Simulation summary

[PBEsol on HSE06 geometries] monoclinic HfO2 (P21/c), Nb on Hf's site next to a vacancy of O, charge -2, spin 1/2, on the O site with 4 Hf at a mean 2.20 Å, about C1 symmetry, nucleus: Nb with 6 O at 2.08 to 2.36 Å, part of the defect and with the most spin (remark: not checked against measurements): CQ(⁹³Nb) = -32.4 MHz